DFT results

[rev-vdW-DF2//r2SCAN+rVV10] Cl-covered Si(111), reaction AsH3(g) + Cl* → AsH2* + HCl(g) (exchange with a surface group; the two bonds swap partners) at a surface Si atom, 1.15 nm² cell (remark: not checked against measurements): activation barrier (from the adsorbed state) = 2.33 eV, transition-state energy (relative to the separated reactants) = 2.18 eV, reverse barrier (from the adsorbed products) = 2.02 eV, overall barrier (largest rise from any state to a later one, desorption included) = 2.33 eV
[rev-vdW-DF2//r2SCAN+rVV10] AlN(0001), with NH2 on three in four of the top Al atoms and NH3 on the rest, carrying the product of Mo(CO)6 → Mo(CO)5* + CO, reaction Mo(CO)5* + H2 → Mo(CO)5(H2) (which leaves the surface), 1.00 nm² cell (remark: not checked against measurements; the polar slab has an unscreened field): activation barrier (from the adsorbed state) = 0.89 eV, transition-state energy (relative to the separated reactants) = 0.81 eV, reaction energy (from the separated reactants to the adsorbed products) = 0.27 eV, reaction energy (from the separated reactants to the separated products) = 0.64 eV, desorption energy of the gaseous product = 0.38 eV
[rev-vdW-DF2//r2SCAN+rVV10] amorphous Si3N4 with 4.3 NH2 and 4.3 NH per nm², reaction NH2* + MeSO3H → O3SMe* + NH3 (MeSO3H = methanesulfonic acid), 1.16 nm² cell (remark: r2SCAN+rVV10 missed its lab check on barriers; its edge-sharing tetrahedra may be unusually reactive; one patch of a glass that a learned potential made; the slab has a lower form): activation barrier (from the adsorbed state) = 0.47 eV, transition-state energy (relative to the separated reactants) = -0.52 eV, largest barrier from a minimum on the path itself = 0.63 eV
[HSE06-D3(BJ)//r2SCAN+rVV10] F-terminated α-quartz SiO2(0001) (9.7 F/nm²), etch step (*O)2SiF2 + CF2(g) → (*O)SiF2-CF2-*O (CF2 inserting into the Si-O back bond), 1.44 nm² cell (remark: r2SCAN+rVV10 missed its lab check on barriers): activation barrier (from the adsorbed state) = 0.83 eV, transition-state energy (relative to the separated reactants) = 0.64 eV, reverse barrier = 1.24 eV, overall barrier (largest rise from any state to a later one) = 0.83 eV
[RPBE//r2SCAN+rVV10] biaxially strained (+1.5%) clean Ge(001)-(2×1), reaction SiH2Cl2(g) → SiH2Cl* + Cl* (dissociative adsorption; the two halves go to facing atoms of two dimer rows) at whichever two nearby dimer atoms give the lowest path (bare Ge and bare Ge), 2.64 nm² cell (remark: r2SCAN+rVV10 missed its lab check on barriers): activation barrier (from the adsorbed state) = 0.06 eV, transition-state energy (relative to the separated reactants) = 0.42 eV, reverse barrier = 0.83 eV, overall barrier (largest rise from any state to a later one) = 0.42 eV
[PBE0-D3(BJ) on r2SCAN+rVV10 geometries] a-Al2SiO5, reaction Si-O + NH3 → Si-NH2 + H-O of one molecule with one Si-O bond, at one 1.61 Å bond picked as typical, with the attacked Si bonded to 4 O, and the leaving O to 1 Si and 1 Al at an angle of 150° to the bond (remark: barely checked against measurements; a learned potential made the glass; other bonds change too; probably about 0.2 eV too low, to judge by coupled cluster on molecules; the search is unsure in glasses with a metal; the highest of 2 saddles; includes the molecule's move from another atom, where it may react more easily; the attacked bond doesn't fully break; a higher saddle may lie on the way): activation barrier (from the molecule's lowest state beside the bond) = 1.04 eV
[optB88-vdW//r2SCAN+rVV10] bare TiN(100), reaction WCl5 → WCl4* + Cl*, 1.16 nm² cell (remark: r2SCAN+rVV10 missed its lab check on barriers): activation barrier (from the adsorbed state) = 0.87 eV, transition-state energy (relative to the separated reactants) = -4.47 eV
[rev-vdW-DF2//r2SCAN+rVV10] bare W(110), reaction Ti(NMe2)4 → Ti(NMe2)3* + NMe2* (dissociative adsorption), 1.13 nm² cell (remark: r2SCAN+rVV10 missed its lab check on barriers): activation barrier (from the adsorbed state) = 0.53 eV, transition-state energy (relative to the separated reactants) = -2.76 eV, reverse barrier = 0.21 eV